DFT results

rhombohedral VTa<sub>2</sub>NbC<sub>4</sub> (R3m), (11-20) slab, 6.2 Å thick film by HSE06 => work function φ 4.19 eV
tetragonal TiNb<sub>2</sub>CN<sub>2</sub> (I4/mmm), (110) slab, 8.7 Å thick film by HISS => work function φ 2.96 eV
MnCo4Pd (P2/m), (110) surface, 4.4 Å film by r2SCAN => work function φ 4.23 eV
Co, (0001) film, about 15 Å thick, with Ni for the outermost Co by HSE06 => work function φ 4.72 eV
MgNi2Cu3 (R-3m), (0001) surface, 18.8 Å film by LDA => work function φ 4.14 eV
tetragonal Sc<sub>3</sub>Zr (P4/mmm), (110) slab, 9.0 Å thick film by r²SCAN+SOC => work function φ 2.93 eV
rhombohedral Mg<sub>4</sub>Pt<sub>2</sub>Ag (R-3m), (0001) slab, 14.2 Å thick film by TM => work function φ 3.26 eV
CaLaCo4P4 (P4/mmm), (101) surface, 7.1 Å film by vdW-DF-C09 => work function φ 4.21 eV
La<sub>6</sub>AgIn<sub>5</sub>, (010) film, roughly 8 Å in thickness, corresponding to a {110} face of the cubic parent by rMS-RPBEl => work function φ 3.23 eV
orthorhombic Rh<sub>4</sub>Pd (Immm), (001) slab, 13.5 Å thick film by HSE06 => work function φ 4.79 eV
TaAu, (101) film, t<sub>film</sub> ≈ 12 Å, surface ∥ parent {111}_cubic, outermost Ta → V by HISS (remark: doubtful: the result may owe much to the strain of another method's geometry) => work function φ 4.10 eV
hexagonal V<sub>2</sub>ZnN (P6<sub>3</sub>/mmc), (10-10) slab, 9.9 Å thick film by HSE06 => work function φ 4.11 eV
tetragonal HfTiNbSn (P4mm), (110) slab, 9.9 Å thick film by PBEsol => work function φ 4.43 eV
cubic Fe<sub>2</sub>NiGa (F-43m), (110) slab, 6.0 Å thick film by PBEsol => work function φ 4.84 eV
Sc<sub>2</sub>PdSi<sub>2</sub>, (100) film, film thickness ~13 Å, plane indexed on the ordered lattice by HISS => work function φ 3.70 eV
orthorhombic ZrGe<sub>3</sub> (Cmcm), (001) slab, 5.7 Å thick film by HLE16 => work function φ 5.00 eV